First-principles data

[PBEsol on r²SCAN+rVV10 geometries] perovskite-type BaTiO₃ with 2 Ga on the Ti sublattice and 1 vacancy on the O sublattice per 8 formula units, most stable configuration found, fully relaxed, P4mm symmetry, pseudocubic a ≤ b ≤ c (remark: not checked against measurements): average BEC of Ga along a = 4.39 e, average Born effective charge of Ga along the b axis = 4.39 e, site-averaged BEC of Ga along c = 2.27 e, average BEC of O along a = -3.02 e, average Born effective charge of O along the b axis = -3.02 e, site-averaged BEC of O along c = -2.65 e